Formula & Space group & Method & Result \\
\hline
Ca$_{2}$Pt$_{2}$Li & Immm, orthorhombic & DFT (PBEsol) & energy of formation -0.78 eV/atom \\
AgNiSn & F$\bar{4}$3m, cubic & PBEsol+SOC & density of states within about 0.2 eV of the Fermi level 0.536 states/eV per atom; mean Fermi velocity 8.051 10⁵ m/s \\